Calculated properties

Compound  Space group  Theory  Computed band gap [eV]
AlRbTe₂  I4/mcm, no. 140  HSE06 hybrid DFT  2.57
VGaI₂Br  Cmcm, no. 63  HSE06 hybrid DFT  2.80